Compound & Case & Theory & Result \\
\hline
zinc-blende-type Al0.67Sc0.33N alloyed with La at a cation fraction of 2.08% & unstressed, disorder represented by a single Al31Sc16LaN48 quasirandom cell & r²SCAN+rVV10 & effective CN of Al 4.0; mean bond length at Al sites 1.914 Å; effective CN of Sc 4.0; mean bond length at Sc sites 2.075 Å; effective CN of La 4.0; mean bond length at La sites 2.305 Å \\
antipolar orthorhombic (Pbca) ZrO2 with Al on 6.25% of the cation sites, compensating vacancies on 1.56% of the O sites and uncompensated vacancies on 3.12% of the O sites & stress-free, one quasi-random Zr30Al2O61 cell & r²SCAN+rVV10 & effective CN of Al 4.9; mean bond length at Al sites 1.904 Å; effective CN of Zr 6.5; mean bond length at Zr sites 2.140 Å; effective CN of O 3.3; mean bond length at O sites 2.121 Å \\